- entry hop 1 of one Si atom along Si³⁺–Si³⁺–O at the Si(001)–SiO$_2$ boundary (model B, 2.26 Å Si–Si bond, 123° Si–O–Si bridge): PET-MAD (a learned potential) formation energy (reference: atom in c-Si) 4.08 eV, migration energy 0.697 eV